Computed values

free-standing (111) slab of nonpolar orthorhombic (Pbcn) HfO2 with 5 cation layers, indices referred to a 4.9 × 5.7 × 5.2 Å cell, in-plane lattice parameters optimized, as-cut areas used, clean surfaces by LDA on r²SCAN+rVV10 geometries (remark: not checked against measurements) -> energy of the crystal that it was cut from relative to the bulk monoclinic (P21/c) phase 184.9 meV per cation